{"compound": "bare molybdenum(110) versus amorphous Ta2O5, OH coverage 4.7 nm⁻²", "system": "initial uptake of MoCl5 after the inhibitor aniline (100 Pa; a layer with a one-molecule gap in each cell wherever it stays), P_prec = 10 Pa", "method": "transition-state theory on rev-vdW-DF2//r²SCAN+rVV10 (no better than guessing on published processes)", "remark": "this method missed its lab check on sticking probabilities; first steps on ideal surfaces, not a film's selectivity; one patch of a glass that a learned potential made; the limits are for a further step that takes 1 s or no time; the slab has a lower form; this approach missed its lab check on selectivity; uptake on Mo(110) may be too high; uptake on Ta2O5 may be too low", "lower estimate of log10 of the relative uptake rate, Mo(110) vs. Ta2O5, at T = 250 °C": 4.4, "orders of magnitude by which uptake on Mo(110) is faster than on Ta2O5 at 250 °C, upper limit": 5.5}